Computed values

Formula	Symmetry	System	Functional	Remark	Result
F_O in amorphous Ga-Zn oxide (Ga:Zn = 1:1)	-	fourfold O site in the pristine host, with Ga at 1.89 Å and Zn at 1.94, 1.97 and 2.05 Å	HISS	a learned potential made the glass; not checked against measurements; one site in one model; includes a lasting rearrangement of the glass	(+/-) thermodynamic transition level below the conduction band edge 0.49 eV
the reaction Ti(CH3)2* → Ti(CH2)(CH3)* + H* on N/Ti-terminated TiN(100)	-	-	rev-vdW-DF2	the barrier may be too low, as DFT didn't follow the whole path	transition-state C–H bond length for the bond being broken 1.61 Å; ν‡ (magnitude of the imaginary frequency, fixed slab) 994 cm^-1; net Bader charge of the adsorbate at the transition state -0.23 e; change in forward activation energy on including zero-point energy -0.13 eV
gas-phase reaction Fe(iPr-fmd)2 → Fe(iPr-fmd) + iPr-fmd	-	iPr-fmd: N,N'-diisopropylformamidinato	PBE0-D3(BJ)	-	Fe-L bond length in the reactant (L = leaving ligand, bound through N) 2.045 Å; Σ(Wiberg-Mayer bond orders) to the leaving ligand 0.68; total Bader charge of the departing ligand in the reactant complex -0.65 e; vertical bond dissociation energy, electronic energy only 456 kJ mol⁻¹
isolated Cu adatom on Pd(100)	-	-	PBEsol	the same calculation in r2SCAN+rVV10 missed its lab check on metal adatoms	Ead, free-atom reference (negative for exothermic adsorption) -3.778 eV
the gas-phase reaction Al(CH3CH(CH2)CH3)2(dmap) → Al(CH3CH(CH2)CH3)2 + dmap	-	dmap: 1-dimethylamino-2-propoxide	RPBE//PBE0-D3(BJ)	not checked against measurements	ΔrH(298 K) 433.9 kJ mol⁻¹
hydroxylated α-Al2O3(0001), with 15.3 bridging OH per nm²	-	Mo atom (in Cl4Mo; bonded to 4 Cl, and to O of the surface) of the adsorbed product of the step O-H* + MoCl5 → O-MoCl4* + HCl, coverage 0.73 per nm²	r2SCAN on r2SCAN+rVV10 geometries	the product may have lower forms	Bader charge on Mo in the ground state 2.18 e; Mo atomic spin moment (ground state) 0.85 Bohr magnetons
amorphous indium zinc oxide (In:Zn = 5:1 in atomic ratio) with interstitial hydrogen	-	charge +1, hydroxyl O bonded to In at 2.30, 2.30 and 2.33 Å, next O at 1.68 Å from H	r2SCAN	a learned potential made the glass; this method's wavenumbers just missed their lab check	harmonic O–H bond-stretching wavenumber 3116 cm^-1; d_O-H 0.996 Å; Bader atomic charge of H 0.62 e
pristine Mo(110)	-	MoO2Cl2 adsorbed on a full inhibitor layer of butylphosphonic acid (bound by BuPO3H2 → PC4H10O3* + ½ H2; 5.9 per nm²), less one molecule per cell,, surface cell area 1.54 nm²	optB88-vdW//r2SCAN+rVV10	not checked against measurements; the adsorbed precursor has a lower state, perhaps behind a barrier; the adsorbed precursor is ionized, so this holds only at about one per cell; the reference layer relaxed to a lower form	adsorption energy of the intact molecule, negative when bound -1.19 eV
stepped Si(001)-(2×1) with rebonded SB steps, H-terminated except at the reaction site	-	reaction SiHCl(g) → SiHCl* (addition to dangling bonds; the Si atom bridges the two sites) at the two atoms of the upper terrace's last dimer (bare Si and bare Si), 4.73 nm² supercell	r2SCAN+rVV10	-	zero-point vibrational contribution to the energy of reaction, with the separated reactants as the zero of energy and the product as the final state 0.10 eV
gas-phase ligand exchange ZnCl2 + Zn(C2H5)2 → Zn(C2H5)Cl + Zn(C2H5)Cl	-	-	r2SCAN-D4//ωB97X-D3(BJ)	not checked against measurements	ΔrH(298 K) -39.5 kJ mol⁻¹
gaseous BBr3(thf)	-	name: tribromo(tetrahydrofuran)boron	ωB97M-V//ωB97X-D3(BJ)	-	B-centred 2p character of the orbital holding the additional electron in the fragmented anion 37 %; Br-centred 4p character of the orbital holding the additional electron in the fragmented anion 30 %; B-centred 2s character of the orbital holding the additional electron in the fragmented anion 17 %; fraction of the fragmented anion's excess-electron orbital lying outside the occupied free-atom shells 15 %; rms radius of the added electron's orbital after fragmentation of the anion 2.0 Å
gas-phase dissociative ionization e⁻ + ZnMe(hmds) → Zn(hmds) + CH3⁺ + 2 e⁻	-	hmds: bis(trimethylsilyl)amido	B2GP-PLYP-D3(BJ)//ωB97X-D3(BJ)	not checked against measurements	thermodynamic threshold (T = 0 K) 12.98 eV
O3 adsorbed on fluorinated bixbyite In2O3(111), with 3.4 bridging F per nm²	-	coverage 0.56 per nm², intact	r2SCAN+rVV10	-	energy cost of deforming the surface to its adsorbed geometry 0.06 eV; E_def(adsorbate) 0.05 eV; interaction energy (E_int) of the distorted fragments, adsorbate and surface -0.93 eV; nonlocal vdW term of the adsorption energy -0.20 eV; ΔZPE_ads 0.04 eV; highest harmonic vibrational frequency of the adsorbate 1224 cm^-1
gallium nitride (GaN)	-	gallium on the nitrogen site, charge 0, spin 1, about C3v symmetry, nucleus: Ga with 4 N at 1.93 to 1.96 Å, 4.98 Å from the atom with the most spin, mean of 6 alike	r2SCAN on HSE06 geometries	the isotropic part lacks core polarization; in a test radical the isotropic part was over 25% off the all-electron value	gallium-69 contact hyperfine constant 27.2 MHz; Ga-69 dipolar hyperfine constant A_dip (A∥ = A_iso + 2A_dip) 2.04 MHz
HfO2:Sn (polar orthorhombic, Pca2_1) with Sn on 3.12% of cation sites and 1.56% of O sites vacant, the vacancies uncompensated	-	zero stress, single Hf31SnO63 SQS, single domain, axis 1 ∥ long axis, axis 3 ∥ P (fluorite reference)	LDA	not checked against measurements	C11 408 GPa; C22 391 GPa; C33 385 GPa; C23 130 GPa; C13 123 GPa; C12 157 GPa
aluminum arsenide (AlAs)	F-43m, No. 216	Sc_Al at the (110) APB, with an in-plane translation away from the ideal structure, q = 0	HSE06 on r2SCAN geometries	not checked against measurements; the reference site may not be converged	segregation energy at the site closest to the fault plane (negative = bound) 0.716 eV; minimum segregation energy among sites near the fault, negative if attractive -0.115 eV